Crystal & Space group & System & Method & Remark & Result \\
\hline
HCl-treated α-cristobalite SiO$_2$(101), 4.9 single silanols and 4.9 added HCl per nm² & - & one impact of a neutral 50 eV Ar atom, incident along the normal, aimed at a point 0.1 Å from the highest Si atom, on a line that passes 1.42 Å from Cl 2.3 Å above the top and 0.07 Å from H 0.8 Å above the top, slab at 0 K, at the moment of the greatest force on the projectile & r²SCAN+rVV10 on r²SCAN geometries & not checked against measurements; one trajectory, not a mean & potential energy (relative to the slab at rest and the projectile far away) 12.55 eV \\
N$_2$TaTi & I4$_1$/amd, tetragonal & N-vacancy-assisted migration of N-site Rh, an ordered alloy & RPBE on r²SCAN geometries & the same calculation in r2SCAN missed its lab check; diffusion in real samples may be far faster & activation energy of diffusion with equilibrium vacancies (against N2) 3.45 eV \\
gaseous H3PO3 & - & name: phosphonic acid & G0W0@ωB97X-D3(BJ)//ωB97X-D3(BJ) & - & binding energy of occupied level 7 (counted from the highest, with levels of like energy grouped) 19.2 eV \\
beta-trisilicon tetranitride & P6$_3$/m, hexagonal & Hf$_{\mathrm{Si}}$-Si$_{\mathrm{N}}$ pair, charge -2, spin 1/2, on the N site with 3 Si at a mean 1.74 Å, about C1 symmetry, nucleus: Hf with 4 N at 2.07 to 2.93 Å, part of the defect, 2.78 Å from the atom with the most spin & PBEsol on HSE06 geometries & the isotropic part lacks core polarization & isotropic ¹⁷⁷Hf hyperfine coupling a 49.4 MHz; axial ¹⁷⁷Hf hyperfine coupling b (A∥ = a + 2b) 7.65 MHz \\
pre-reaction complex of the gas-phase protolysis Ti(CH$_3$O)$_2$I$_2$ + CH$_3$OH → Ti(CH$_3$O)$_3$I + HI & - & singlet & ωB97X-D3(BJ) & - & Ti-I distance (bond that the reaction breaks) 2.65 Å; Ti-I Mayer bond order (bond that the reaction breaks) 0.90; H-O distance (bond that the reaction breaks) 0.97 Å; H-O Mayer bond order (bond that the reaction breaks) 0.92; Ti-O distance (bond that the reaction forms) 2.20 Å; Ti-O Mayer bond order (bond that the reaction forms) 0.35 \\
H$_2$O$_2$* → 2 OH* step on Rh(111) bearing an adlayer of 3.0 PF$_3$/nm² & - & 1.01 nm² cell & optB88-vdW//rev-vdW-DF2 & the same calculation in rev-vdW-DF2 missed its lab check on clean surfaces' barriers & activation barrier from the adsorbed reactant 0.10 eV; reverse activation barrier from the separately adsorbed products 2.89 eV \\
amorphous In-Ga-Zn-O (In:Ga:Zn = 2:1:3) & - & Zn atom (bonded to 4 O at 1.94 to 2.02 Å), defect-free, quenched sample 5 & HSE06 on r²SCAN geometries & such values missed their lab check; a learned potential made the glass & quadrupole coupling C_Q of ⁶⁷Zn -20.1 MHz \\
gaseous CoCp(N2) & - & name: (cyclopentadienyl)(dinitrogen)cobalt & G0W0@ωB97X-D3(BJ)//ωB97X-D3(BJ) & not checked against measurements & binding energy of occupied level 7 (counted from the highest, with levels of like energy grouped) 8.8 eV; binding energy of occupied level 8 (counted from the highest, with levels of like energy grouped) 8.9 eV; binding energy of occupied level 9 (counted from the highest, with levels of like energy grouped) 10.0 eV; binding energy of occupied level 10 (counted from the highest, with levels of like energy grouped) 10.3 eV; binding energy of occupied level 11 (counted from the highest, with levels of like energy grouped) 12.8 eV; binding energy of occupied level 12 (counted from the highest, with levels of like energy grouped) 13.0 eV \\
H$_2$O$_2$* dissociation to OOH* and H* on the Ir(111) surface with 1.9 preadsorbed EtCp ligands per nm² & - & 1.61 nm² cell & RPBE//rev-vdW-DF2 & the reactant is unbound in this method, so this means little & activation barrier from the adsorbed reactant 0.47 eV \\
reaction [CH3][N]1[SiH]2[N]([CH3])[C]12[CH3]* → cyclo[C(CH3)(NCH3)N(CH3)SiH]* on Ni/Si-terminated NiSi(010) (axes b < a < c) & - & - & harmonic transition-state theory on r²SCAN+rVV10//rev-vdW-DF2 & the same calculation in rev-vdW-DF2 missed its lab check on barriers; a pose with a barely broken bond is lower; it probably has a faster way to split; further bonds break past the saddle & log10 of the forward rate constant in s⁻¹ (200 °C) 8.9; log10 of the forward rate constant in s⁻¹ (300 °C) 9.7; log10 of the forward rate constant in s⁻¹ (400 °C) 10.3 \\
amorphous Ga-Zn-O with Ga:Zn = 2:1 & - & Zn atom (bonded to 4 O; 3.13 Å from the defect) at interstitial H (charge -1; as a hydroxyl; nearest metals Ga at 2.4 Å, Ga at 2.6 Å, Ga at 2.9 Å, Zn at 3.0 Å and Ga at 3.1 Å) & r²SCAN & not checked against measurements; a learned potential made the glass; metals trap two of the electrons; without the cell's charged background, about 0.2 eV higher per unit of positive charge; with the core hole its sign may differ & initial-state Zn 1s binding-energy shift (relative to its element's mean in the defect-free film) 0.57 eV; initial-state Zn 1s binding-energy shift (relative to the same atom without the defect) 0.20 eV \\
A-lanthanum sesquioxide & - & Sr$_{\mathrm{La}}$-H$_{\mathrm{i}}$ pair, charge -1, spin 1/2, about Cs symmetry, nucleus: La with 7 O at 2.32 to 2.81 Å, 4.76 Å from the atom with the most spin & PBEsol on HSE06 geometries & this charge is never the stable one; the isotropic part lacks core polarization & isotropic ¹³⁹La hyperfine coupling a 28.9 MHz; axial ¹³⁹La hyperfine coupling b (A∥ = a + 2b) 4.84 MHz \\
Ti(0001) (clean surface) & - & ordered monolayer of the phosphonic acid C4H11O3P (R-PO(OH)2 → RPO3H* + ½ H2, R = butyl), 4.49 molecules per nm², 1 per cell & BEEF-vdW on rev-vdW-DF2 geometries & not checked against measurements; r2SCAN+rVV10's magnetism here may be an artefact; without spin, though the layer may be magnetic & reaction energy per molecule (from the uncoated surface and the gas, negative if favourable) -3.61 eV \\
Si dangling bond back-bonded to three O atoms near the interface of SiO$_2$ on Si$_{0.75}$Ge$_{0.25}$(110) strained to Si & - & 4.3 Å into the amorphous SiO2 from interface 2, total charge 0, reaction: Si-H + HF → Si-F + H2 & HSE06 + transition-state theory with a kT/h prefactor & one path at one site in one model; the products have a lower arrangement; not checked against measurements & log10 of the zero-point-corrected reverse rate per second (at 125 °C) -18.5; log10 of the zero-point-corrected reverse rate per second (at 400 °C) -5.4 \\
N replacing O at the 180° (21-30) DW in wurtzite-phase ZnO & - & an IDB* with a kink every 2½ cells, whose step moves those kinks, charge -1, one defect per 89 Å² of wall & r²SCAN on r²SCAN+rVV10 geometries & not checked against measurements; uncorrected for its images' field, which can attract the wall & barrier for the wall to step through the defect (easier direction) 0.417 eV; barrier for the wall to step through the defect (harder direction) 0.418 eV; highest overall climb for the wall to pass the defect (easier direction) 0.620 eV; highest overall climb for the wall to pass the defect (harder direction) 0.642 eV \\
parallel bilayer of Bi2Te3 sliding from AbCaB CaBcA to AbCaB AbCaB stacking & - & sites lettered from the bottom, anions in capitals & LDA & not checked against measurements & lattice constant (fixed at the lone layer's) 4.310 Å; sliding barrier (out of AbCaB CaBcA stacking) 90.86 meV per unit cell; sliding barrier per area (out of AbCaB CaBcA stacking) 5.649 meV/Å²; sliding barrier (out of AbCaB AbCaB stacking) 12.70 meV per unit cell; peak interlayer shear stress (out of AbCaB CaBcA stacking) 1018 MPa \\
baddeleyite-type hafnium(IV) oxide & - & W$_{\mathrm{Hf}}$-H$_{\mathrm{i}}$ pair, charge 0, spin 1/2, about C1 symmetry, nucleus: O with 2 Hf at 2.04 to 2.14 Å, 1 W at 2.06 Å and 1 H at 2.07 Å, 2.06 Å from the atom with the most spin & HSE06 & - & principal ¹⁷O hyperfine value (smallest in size) 6.61 MHz; principal ¹⁷O hyperfine value (middle in size) -8.69 MHz; principal ¹⁷O hyperfine value (largest in size) 9.61 MHz; core-polarization part of the isotropic ¹⁷O hyperfine coupling 2.31 MHz \\
Al(111) (clean surface) & - & ordered monolayer of the thiol C10H5F17S (R-SH → RS* + ½ H2, R = 1H,1H,2H,2H-perfluorodecyl), 2.42 molecules per nm², 1 per cell & optB88-vdW on rev-vdW-DF2 geometries & not checked against measurements; a thicker slab binds a little more weakly & reaction energy per molecule (from the uncoated surface and the gas, negative if favourable) -2.33 eV \\
Si(110) with every atop Si site capped by one H atom & - & ordered monolayer of the alkyne C10H18 (Si-H* + R-C≡CH → Si-CH=CHR*, R = octyl), 3.19 molecules per nm², 2 per cell & rev-vdW-DF2 & this kind of calculation missed its lab check; such changes were mostly too negative & change in work function on coating (the step in the vacuum level, with no band bending) -0.76 eV \\
Ni solute at the Σ5(001) twist GB in bcc Mo & - & 1.01 solute atoms per nm² & r²SCAN & this method missed its lab check & segregation energy from its most stable site in bulk Mo (negative if bound) (most stable site) -1.27 eV \\
[Cr(C$_2$H$_3$N$_3$)$_2$(H$_2$O)$_4$]3+ in water & - & octahedral, quartet, ligand bound by 2 ring N, protonated at ring N ×2; ligand, in any protonation state: 1,2,4-triazole & B3LYP-D4/C-PCM with 12 explicit outer waters & - & mean bond length from Cr to the ligand's ring N 2.042 Å; mean bond length from Cr to water 1.998 Å; number of hydrogen bonds donated to the outer waters 9; number of hydrogen bonds accepted from the outer waters 1 \\
ordered Ga$_{0.25}$Al$_{0.75}$P & P-43m, cubic & Pt$_{\mathrm{i}}$, an ordered alloy & DD-RSH-CAM & a lower state may be missing; this method missed its lab check on levels & zero phonon line (electron capture at charge +1) 1.90 eV; relaxation energy (electron capture at charge +1) 0.41 eV; emission peak if radiative (electron capture at charge +1) 1.49 eV; emission width at 300 K (electron capture at charge +1) 0.36 eV \\
zinc-blende carborundum & - & Ge$_{\mathrm{Si}}$-V$_{\mathrm{Si}}$ pair, in the lowest form on its migration path & PBEsol & a rival form or path lies close; not checked against measurements & isotropic principal value of the elastic dipole (positive if it expands the crystal) (charge -1, Fermi level at the valence band top) 6.9 eV \\
La$_2$Si$_2$O$_7$ (amorphous) & - & reaction Si-O + NH3 → Si-NH2 + H-O of one molecule with one Si-O bond, at one 1.63 Å bond picked for a low transition state, with the attacked Si bonded to 4 O, and the leaving O to 1 Si and 2 La at angles of 100° and 130° to the bond, with the molecule beside it, before it reacts & r²SCAN+rVV10 & a learned potential made the glass; other bonds change too & distance from the attacked Si to the leaving O 1.65 Å; distance from the attacked Si to the molecule's N 3.39 Å; distance from the molecule's N to the transferred H 1.02 Å; distance from the leaving O to the transferred H 2.21 Å \\